DFT results

At the DFT-r2SCAN level, a carbon-for-silicon substitution neighboring interstitial lithium in low quartz (silicon dioxide) (ground-state configuration in each charge state) (remark: not checked against measurements) shows a lowest principal value of the elastic dipole (positive if it expands the crystal) (charge +1, Fermi level at the valence band top) of -9.5 eV, a middle principal value of the elastic dipole (positive if it expands the crystal) (charge +1, Fermi level at the valence band top) of -5.7 eV and a highest principal value of the elastic dipole (positive if it expands the crystal) (charge +1, Fermi level at the valence band top) of -2.9 eV.

According to DFT-HSE06, an iron-for-gallium substitution neighboring a zirconium-for-gallium substitution in β-gallium(III) oxide (ground-state configuration in each charge state) (remark: the supercell may bias an open shell's anisotropy; not checked against measurements) has a lowest principal value of the elastic dipole (positive if it expands the crystal) (charge 0) of 13.6 eV, a middle principal value of the elastic dipole (positive if it expands the crystal) (charge 0) of 14.5 eV and a highest principal value of the elastic dipole (positive if it expands the crystal) (charge 0) of 16.2 eV.